DFT results

compound; system; theory; remark; result
missing Si atom close to the SiO₂/Si(110) heterointerface; 8.6 Å deep on the Si side of interface 1, 4 Si bonds at the site; HSE06; one site in one model; "M_tot (spin) for charge state 0 0.00 Bohr magnetons; shortest Si-Si distance across the vacancy in charge state 0 2.90 Å"
substitutional Mn–Se vacancy complex, with Mn at the W site, in freestanding monolayer 2H-WSe₂; -; HSE06; "may be a broken-symmetry spin state; such sites, shapes and spins missed their lab check"; "total spin magnetisation (q = +1) 2 Bohr magnetons; total spin magnetisation (q = 0) 1 Bohr magnetons; total spin magnetisation (q = -1) 2 Bohr magnetons"
O vacancy with 2 added H atoms near the amorphous Al₂O₃/amorphous InGaZn₄O₇ interface; 0.2 Å deep in a-Al₂O₃, measured from interface 1; HSE06; "one site in one model; the passivant doesn't stay bonded at the defect"; M_tot (spin) for charge state +4 0.00 Bohr magnetons
free-standing 2H-MoTe₂ monolayer with an Mo interstitial inside the layer; -; HSE06; "the spin is unsure; may be a broken-symmetry spin state; such sites, shapes and spins missed their lab check"; total spin magnetisation (q = -2) 2 Bohr magnetons
an O vacancy near the interface of Al2O3 on cation-terminated In0.5Ga0.5As(001); 0.8 Å into the amorphous Al2O3 from interface 2, the lower cation-terminated (001) face of In0.5Ga0.5As against Al2O3, at a site bonded to 1 Al + 1 Ga + 1 In; HSE06; one site in one model; "M_tot (spin) for charge state -2 0.00 Bohr magnetons; minimum Al-In distance across the vacancy (q = -2) 2.71 Å"
vacant Ga site with added H near the interface between amorphous Al₂O₃ and the amorphous InGa₃Zn₂O₈ beneath it; 2.2 Å deep in a-InGa₃Zn₂O₈, measured from interface 1; HSE06; "one site in one model; the defect moves or rebonds away from this site"; "M_tot (spin) for charge state -2 0.00 Bohr magnetons; shortest bond length of the H atom, to O, charge state -2 0.965 Å; net atomic charge on the H atom from IAO population analysis, charge state -2 0.41 e"
an adatom of Au on free-standing monolayer WS2 (2H) under 2% biaxial compression; -; HSE06; such sites, shapes and spins missed their lab check; "total spin magnetisation (q = +1) 0.0 Bohr magnetons; minimum Au–S distance for defect charge +1 2.26 Å; Δz of Au above the outermost atomic plane (q = +1) 2.21 Å; net Bader charge of Au in the +1 charge state 0.36 e; total spin magnetisation (q = 0) 1 Bohr magnetons; minimum Au–S distance for defect charge 0 2.41 Å"
one Se atom on free-standing graphene with a six-atom hole (one ring) whose 6 rim atoms are replaced by N; at its deepest site; RPBE-D3(0) on r2SCAN+rVV10 geometries; the spin state depends on the k-mesh; total spin magnetic moment 0.68 Bohr magnetons
N vacancy near the interface of Si₃N₄ on the polar faces of Al₀.₂₅Ga₀.₇₅N; 3.3 Å into the Al₀.₂₅Ga₀.₇₅N from interface 2 (N-face (0001̄) Al₀.₂₅Ga₀.₇₅N against Si₃N₄), site bonded to 1 Al + 3 Ga; HSE06; one site in one model; "M_tot (spin) for charge state 0 1 Bohr magnetons; minimum Al-Ga distance across the vacancy (q = 0) 2.93 Å; maximum Hirshfeld spin moment on a single atom (Al), charge state 0 0.16 Bohr magnetons"
S interstitial within a freestanding 1T-PtS₂ monolayer; -; HSE06; "the same atoms are lower as another defect; such sites, shapes and spins missed their lab check"; "total spin magnetisation (q = 0) 2 Bohr magnetons; total spin magnetisation (q = -1) 1 Bohr magnetons"
O vacancy whose neighbors include 2 N in place of 2 O, near the interface of a-SiO₂ on a-InGaZnO₄; 0.8 Å deep in a-InGaZnO₄, measured from interface 1; HSE06; one site in one model; M_tot (spin) for charge state +2 0.00 Bohr magnetons
Ir on Pt's site beside a vacancy of Se in free-standing monolayer 1T-PtSe2; -; HSE06; such sites, shapes and spins missed their lab check; "total spin magnetisation (q = +1) 0.0 Bohr magnetons; minimum Ir–Se distance for defect charge +1 2.39 Å; net Bader charge of Ir in the +1 charge state 0.17 e; total spin magnetisation (q = 0) 1 Bohr magnetons; minimum Ir–Se distance for defect charge 0 2.40 Å; net Bader charge of Ir in the 0 charge state 0.19 e"